Calculated properties

optB88-vdW//rev-vdW-DF2 predicts that CH4 adsorbed on the Ir(111) surface precovered with 7.8 × 10^14 CH3/cm² (simulation cell of 1.03 nm² in the surface plane) (remark: the same calculation in rev-vdW-DF2 missed its lab check on clean surfaces) has an adsorption energy, with more negative values meaning stronger binding of -0.16 eV and a change in E_ads with respect to the pristine surface (positive = less strongly bound) of 0.01 eV.